Ru2MnGa (P4/mmm, no. 123) / r2SCAN meta-GGA / width of hyperbolic range 0.19 eV / mean interband ε2 from 800 to 2500 nm 42
Sc2Pd4ZnSn (R-3m, no. 166) / r2SCAN meta-GGA / width of hyperbolic range 0.00 eV / mean interband ε2 from 800 to 2500 nm 40
Fe3GaAs (P-6m2, no. 187) / r2SCAN meta-GGA / width of hyperbolic range 0.00 eV / mean interband ε2 from 800 to 2500 nm 25
Cu4ZnSi (Cmcm, no. 63) / r2SCAN meta-GGA / width of hyperbolic range 0.00 eV / mean interband ε2 from 800 to 2500 nm 39
BaSrZn3 (Cmcm, no. 63) / r2SCAN+rVV10 / width of hyperbolic range 0.00 eV / mean interband ε2 from 800 to 2500 nm 35
Sr2Au3Al4Sb (P-4m2, no. 115) / r2SCAN meta-GGA / width of hyperbolic range 0.00 eV / mean interband ε2 from 800 to 2500 nm 43
YPd2Ge2 (P4/nmm) / r2SCAN meta-GGA / width of hyperbolic range 0.00 eV / mean interband ε2 from 800 to 2500 nm 30
MoRh6Pd (P4/mmm, no. 123) / r2SCAN meta-GGA / width of hyperbolic range 0.00 eV / mean interband ε2 from 800 to 2500 nm 89
TiNb6Au (Amm2) / r2SCAN meta-GGA / width of hyperbolic range 0.00 eV / mean interband ε2 from 800 to 2500 nm 62
Hf3AgC (Cmcm, no. 63) / r2SCAN meta-GGA / width of hyperbolic range 0.00 eV / mean interband ε2 from 800 to 2500 nm 31
SrMgSn2 (P4/mmm, no. 123) / r2SCAN meta-GGA / width of hyperbolic range 0.00 eV / mean interband ε2 from 800 to 2500 nm 36
Sr2Ga3Al (Fmmm) / r2SCAN meta-GGA / width of hyperbolic range 0.00 eV / mean interband ε2 from 800 to 2500 nm 16